First-principles data

amorphous multicomponent oxide with In, Ga and Zn cations in a mole ratio of 1:4:1, Ga atom (neighbours O at 1.78, 1.86 and 1.89 Å; H at 1.53 Å; nearest metal Zn at 3.21 Å; 1.53 Å from the defect) at an O vacancy holding one H (charge -1; as H on metal; the missing O was bonded to 3 Ga; nearest metals Ga at 1.6 Å, Ga at 1.7 Å, Ga at 2.1 Å, Ga at 3.4 Å and Ga at 3.5 Å) / r²SCAN ΔSCF (remark: not checked against measurements; a learned potential made the glass; metals trap two of the electrons, and in HSE06 such forms are almost never as stable as charge +1; without the cell's charged background, about 0.2 eV higher per unit of positive charge) / ΔBE(Ga 2p) relative to the Ga mean in the defect-free film -0.51 eV
a-GaZnO (Ga:Zn = 5:1), Ga atom (neighbours O at 1.75, 1.81, 1.96 and 2.07 Å; nearest metal Ga at 3.02 Å; 2.22 Å from the defect) at an O vacancy (charge +2; the missing O was bonded to 2 Ga and 2 Zn; nearest metals Ga at 2.2 Å, Ga at 2.4 Å, Zn at 2.5 Å, Zn at 2.8 Å and Ga at 3.4 Å) / LAK ΔSCF on r²SCAN geometries (remark: not checked against measurements; a learned potential made the glass; without the cell's charged background, about 0.2 eV higher per unit of positive charge) / ΔBE(Ga 2p) relative to the Ga mean in the defect-free film 0.80 eV
ZB GaAs, pair made of an arsenic-site vacancy and magnesium on the gallium site, charge +2, atom: Ga with 3 As at 2.39 to 2.40 Å, 3.0 Å from the defect / r²SCAN ΔSCF (remark: such values missed their lab check, which had only other elements; one k-point can split like atoms by about 0.3 eV) / Ga 2p core-level shift (CLS) referenced to the ideal bulk crystal 0.93 eV / initial-state contribution to the Ga 2p core-level shift relative to the perfect crystal 1.05 eV / ΔEB(Ga 2p) due to final-state effects (vs. the pristine host) -0.12 eV
CuAu-I ordered In₀.₅Ga₀.₅As, tellurium on the arsenic site, In and Ga in alternate (001) planes (the real alloy is mostly random), charge +1, atom: Ga with 3 As at 2.44 to 2.45 Å and 1 Te at 2.73 Å, 2.7 Å from the defect / r²SCAN ΔSCF (remark: such values missed their lab check, which had only other elements; one k-point can split like atoms by about 0.3 eV) / Ga 2p core-level shift (CLS) referenced to the ideal bulk crystal 0.44 eV / initial-state contribution to the Ga 2p core-level shift relative to the perfect crystal 0.44 eV / ΔEB(Ga 2p) due to final-state effects (vs. the pristine host) 0.00 eV
hexagonal GaN, pair made of a nitrogen-site vacancy and calcium on the gallium site, charge 0, atom: Ga with 3 N at 1.92 to 1.96 Å, 1.9 Å from the defect / r²SCAN ΔSCF (remark: such values missed their lab check, which had only other elements) / Ga 2p core-level shift (CLS) referenced to the ideal bulk crystal 0.20 eV / initial-state contribution to the Ga 2p core-level shift relative to the perfect crystal 0.61 eV / ΔEB(Ga 2p) due to final-state effects (vs. the pristine host) -0.41 eV
Al₂SiO₅/GaN(0001) stack, Ga atom (bonded to 3 N at 1.91 to 1.94 Å and 1 Cl at 2.19 Å; bonded to the added Cl; 1.1 Å into the GaN from the interface at the Ga face (0001) of GaN) at a Ga dangling bond (backed by three N) with added Cl (charge 0; 0.1 Å into the GaN from the interface at the Ga face (0001) of GaN) in a stack / PBEsol ΔSCF on HSE06 geometries (remark: atoms' shifts narrowly missed their lab check; one small model of the interface; includes a wider rearrangement of the stack) / Ga 2p core-level shift relative to the same atom in the defect-free structure 0.69 eV / Ga 2p binding-energy shift excluding final-state screening, vs. the same atom with no defect 0.61 eV / final-state contribution to the Ga 2p core-level shift relative to the same atom without the defect 0.08 eV
α-Al₂O₃, pair made of yttrium on the aluminum site and gallium on the aluminum site, charge 0, atom: Ga with 6 O at 1.92 to 2.04 Å, part of the defect / PBEsol ΔSCF on r²SCAN geometries (remark: such values missed their lab check, which had only other elements) / Ga 2p core-level binding energy shift relative to substitutional Ga on the Al site in charge state 0 -0.16 eV
a-InGaO (In:Ga = 1:5), Ga atom (with a share of the trapped electrons; neighbours O at 1.86, 1.91 and 1.96 Å; nearest metal Ga at 2.42 Å; 1.7 Å from the defect) at an O vacancy (charge 0; the missing O was bonded to 3 Ga; nearest metals Ga at 1.7 Å, Ga at 2.2 Å, Ga at 2.2 Å, Ga at 3.4 Å and Ga at 3.5 Å) / LAK ΔSCF on r²SCAN geometries (remark: not checked against measurements; a learned potential made the glass; includes a lasting rearrangement of the glass) / ΔBE(Ga 2p) relative to the Ga mean in the defect-free film -0.28 eV
a-GaZnO (Ga:Zn = 1:1), Ga atom (neighbours O at 1.83, 1.88 and 1.90 Å; H at 1.56 Å; nearest metal Zn at 3.03 Å; 1.56 Å from the defect) at interstitial H (charge -1; as H on metal; nearest metals Ga at 1.6 Å, Zn at 2.1 Å, Ga at 2.9 Å, Zn at 3.0 Å and Zn at 3.3 Å) / LAK ΔSCF on r²SCAN geometries (remark: not checked against measurements; a learned potential made the glass; usually not the lowest form at this charge; without the cell's charged background, about 0.2 eV higher per unit of positive charge) / ΔBE(Ga 2p) relative to the Ga mean in the defect-free film -0.30 eV
amorphous In-Ga-Zn oxide (In:Ga:Zn = 2:3:1), Ga atom (with a share of the trapped electrons; neighbours O at 1.84, 1.90 and 1.91 Å; nearest metal Ga at 2.43 Å; 4.59 Å from the defect) at an O vacancy holding one H (charge -1; as H on metal; the missing O was bonded to 2 In and 1 Ga; nearest metals In at 1.6 Å, Ga at 2.4 Å, In at 2.4 Å, Ga at 2.8 Å and Zn at 3.1 Å) / LAK ΔSCF on r²SCAN geometries (remark: not checked against measurements; a learned potential made the glass; metals trap two of the electrons, and in HSE06 such forms are almost never as stable as charge +1; without the cell's charged background, about 0.2 eV higher per unit of positive charge) / ΔBE(Ga 2p) relative to the Ga mean in the defect-free film -0.46 eV
amorphous multicomponent oxide with In, Ga and Zn cations in a mole ratio of 3:2:1, Ga atom (neighbours O at 1.83, 1.86 and 1.91 Å; H at 1.60 Å; nearest metal In at 2.94 Å; 1.6 Å from the defect) at an O vacancy with one H 2.0 Å away (charge -1; as H on metal; the missing O was bonded to 3 In and 1 Ga; the metals nearest to the vacant site are Ga at 1.8 Å, In at 1.8 Å, In at 2.2 Å, In at 2.4 Å and Ga at 3.8 Å) / HSE06 ΔSCF on r²SCAN geometries (remark: not checked against measurements; a learned potential made the glass; it may ionize in a larger cell; metals trap two of the electrons, and in HSE06 such forms are almost never as stable as charge +1; without the cell's charged background, about 0.2 eV higher per unit of positive charge) / ΔBE(Ga 2p) relative to the Ga mean in the defect-free film -0.42 eV
amorphous Ga-Zn oxide (Ga:Zn = 1:2), Ga atom (neighbours O at 1.80, 1.87, 1.89 and 1.89 Å; nearest metal Zn at 2.96 Å; 3.85 Å from the defect) at interstitial H (charge +1; as a hydroxyl; nearest metals Zn at 2.4 Å, Zn at 2.5 Å, Ga at 2.6 Å, Zn at 2.7 Å and Ga at 3.4 Å) / r²SCAN ΔSCF (remark: not checked against measurements; a learned potential made the glass; includes a lasting rearrangement of the glass; without the cell's charged background, about 0.2 eV higher per unit of positive charge) / ΔBE(Ga 2p) relative to the Ga mean in the defect-free film -0.03 eV
a-GaZnO (Ga:Zn = 2:1), Ga atom (neighbours O at 1.80, 1.86, 1.87 and 1.89 Å; nearest metal Ga at 3.02 Å), pristine structure from quench run 6 / HSE06 ΔSCF on r²SCAN geometries (remark: not checked against measurements; a learned potential made the glass) / ΔBE(Ga 2p) relative to the Ga mean in the defect-free film 0.09 eV
SiO₂ on polar-face GaN, Ga atom (bonded to 3 N at 1.87 to 1.89 Å; 2.3 Å from the defect's centre; 1.1 Å into the GaN from the interface at the Ga face (0001) of GaN) at an O vacancy (charge +2; 0.7 Å into the amorphous SiO2 from the interface at the Ga face (0001) of GaN) in a stack / PBEsol ΔSCF on HSE06 geometries (remark: atoms' shifts narrowly missed their lab check; one small model of the interface) / Ga 2p core-level shift relative to the same atom in the defect-free structure 1.26 eV / Ga 2p binding-energy shift excluding final-state screening, vs. the same atom with no defect 1.51 eV / final-state contribution to the Ga 2p core-level shift relative to the same atom without the defect -0.25 eV
β-Ga₂O₃ in C2/m, pair made of an oxygen-site vacancy and calcium on the gallium site, charge -1, on the O site with 3 Ga at 1.84 to 1.94 Å and the Ga site with 6 O at 1.94 to 2.07 Å, atom: Ga with 3 O at 1.87 to 1.91 Å and 1 Ga at 2.53 Å, 1.6 Å from the defect / r²SCAN ΔSCF (remark: such values missed their lab check, which had only other elements) / gallium 2p core-electron binding energy minus its value at the same site in the defect-free lattice -0.59 eV / ΔEB(Ga 2p) relative to the perfect-crystal Ga site average -0.54 eV / Ga 2p BE shift due to initial-state effects, relative to the same lattice site in the pristine bulk -0.11 eV / final-state contribution to the Ga 2p core-level shift relative to the same site in the perfect crystal -0.48 eV
amorphous multicomponent oxide with In, Ga and Zn cations in a mole ratio of 2:1:3, nearest metal to an H on metal at an O vacancy holding one H (charge +1) / LAK ΔSCF on r²SCAN geometries (remark: not checked against measurements; a learned potential made the glass; without the cell's charged background, about 0.2 eV higher per unit of positive charge) / average Ga 2p binding energy shift for 4 sites occupied by Ga, with respect to the Ga average in the defect-free film 0.23 eV / ΔEB(Ga 2p) relative to the Ga average in the defect-free film (minimum of 4 Ga sites) 0.07 eV / Ga 2p binding energy minus its mean over Ga atoms in the defect-free film, highest of 4 sites where the atom in question is Ga 0.34 eV